Calculated properties

Within r²SCAN, MgNi2Zn3 (space group P6/mmm) is found to have a ρ_calc of 6.637 g/cm^3, an average nearest-neighbor distance of 2.522 Å, an a-axis lattice constant of 4.939 Å, a lattice constant c of 4.000 Å and a ⟨d⟩ from the Ni site to its 6 NNs of 2.456 Å.
Nb8TiHf (space group Cmmm, orthorhombic) was studied in r²SCAN, where its ρ_calc equals 8.807 g/cm^3, its average nearest-neighbor distance equals 2.839 Å, its a-axis lattice constant equals 4.703 Å, its b lattice parameter equals 23.49 Å, its lattice constant c equals 3.310 Å and its average distance between Ti and its 8 nearest neighbours equals 2.888 Å.